the gas-phase reaction IrI → Ir + I / PBE0-D3(BJ) (remark: spin-orbit coupling is treated only roughly) / reactant Ir-I distance to the leaving group: 2.448 Å / Wiberg-Mayer bond order to the leaving group (total): 1.22 / reciprocal of the compliance constant of the bond that breaks: 224 N/m / net charge on the dissociating ligand in the undissociated reactant from Bader analysis: -0.11 e / unrelaxed electronic dissociation energy: 285 kJ mol⁻¹